| formula | space group | method | result |
|---|---|---|---|
| monoclinic Ag₈Sn₃ | C2/m | r2SCAN | plasma energy 6.00 eV; RMS Fermi velocity 9.24 ×10⁵ m/s; interconnect figure of merit ρλ 13.5 ×10⁻¹⁶ Ω m²; lowest plasma frequency ωp 4.80 eV; largest intraband plasma frequency 6.71 eV; resistivity × MFP along the best axis 10.9 ×10⁻¹⁶ Ω m² |
| tetragonal Ni₉IrZn₂ | P4/mmm | r2SCAN | plasma energy 4.46 eV; RMS Fermi velocity 3.28 ×10⁵ m/s; interconnect figure of merit ρλ 9.64 ×10⁻¹⁶ Ω m²; lowest plasma frequency ωp 3.95 eV; largest intraband plasma frequency 4.69 eV; resistivity × MFP along the best axis 8.37 ×10⁻¹⁶ Ω m² |
| Ba2MgIn | Fm-3m | r2SCAN | plasma energy 3.77 eV; RMS Fermi velocity 5.02 ×10⁵ m/s; interconnect figure of merit ρλ 19.8 ×10⁻¹⁶ Ω m² |
| monoclinic La₂Ga₃Ge₂ | C2/m | r2SCAN | plasma energy 3.48 eV; RMS Fermi velocity 5.45 ×10⁵ m/s; interconnect figure of merit ρλ 24.0 ×10⁻¹⁶ Ω m²; lowest plasma frequency ωp 2.80 eV; largest intraband plasma frequency 3.91 eV; resistivity × MFP along the best axis 19.6 ×10⁻¹⁶ Ω m² |
| hexagonal CrMn₂ | P6₃/mmc | r2SCAN | plasma energy 1.16 eV; RMS Fermi velocity 1.17 ×10⁵ m/s; interconnect figure of merit ρλ 49.2 ×10⁻¹⁶ Ω m²; lowest plasma frequency ωp 1.03 eV; largest intraband plasma frequency 1.22 eV; resistivity × MFP along the best axis 46.7 ×10⁻¹⁶ Ω m² |
| BaPtCu | P-6m2 | r2SCAN | plasma energy 4.06 eV; RMS Fermi velocity 6.63 ×10⁵ m/s; interconnect figure of merit ρλ 19.9 ×10⁻¹⁶ Ω m²; lowest plasma frequency ωp 2.65 eV; largest intraband plasma frequency 4.61 eV; resistivity × MFP along the best axis 15.0 ×10⁻¹⁶ Ω m² |
| tetragonal Ca₂Pd₂AgIn₅ | P4/mbm | r2SCAN | plasma energy 4.92 eV; RMS Fermi velocity 7.10 ×10⁵ m/s; interconnect figure of merit ρλ 15.5 ×10⁻¹⁶ Ω m²; lowest plasma frequency ωp 4.51 eV; largest intraband plasma frequency 5.65 eV; resistivity × MFP along the best axis 11.9 ×10⁻¹⁶ Ω m² |
| VSbS2 | C2/c | r2SCAN | plasma energy 3.96 eV; RMS Fermi velocity 6.12 ×10⁵ m/s; interconnect figure of merit ρλ 23.1 ×10⁻¹⁶ Ω m²; lowest plasma frequency ωp 1.29 eV; largest intraband plasma frequency 4.83 eV; resistivity × MFP along the best axis 14.9 ×10⁻¹⁶ Ω m² |
| HgTl | Pm-3m | r2SCAN | plasma energy 8.29 eV; RMS Fermi velocity 11.8 ×10⁵ m/s; interconnect figure of merit ρλ 8.98 ×10⁻¹⁶ Ω m² |
| orthorhombic Cu₈Au₄Ge | Pmm2 | r2SCAN | plasma energy 5.64 eV; RMS Fermi velocity 7.58 ×10⁵ m/s; interconnect figure of merit ρλ 12.6 ×10⁻¹⁶ Ω m²; lowest plasma frequency ωp 5.32 eV; largest intraband plasma frequency 5.83 eV; resistivity × MFP along the best axis 11.8 ×10⁻¹⁶ Ω m² |
| cubic CoIrP | F4̄3m | r2SCAN | plasma energy 6.77 eV; RMS Fermi velocity 8.04 ×10⁵ m/s; interconnect figure of merit ρλ 8.70 ×10⁻¹⁶ Ω m² |
| BaAuSb | I41md | r²SCAN+rVV10 | plasma energy 0.59 eV; RMS Fermi velocity 3.84 ×10⁵ m/s; interconnect figure of merit ρλ 661 ×10⁻¹⁶ Ω m²; lowest plasma frequency ωp 0.52 eV; largest intraband plasma frequency 0.72 eV; resistivity × MFP along the best axis 560 ×10⁻¹⁶ Ω m² |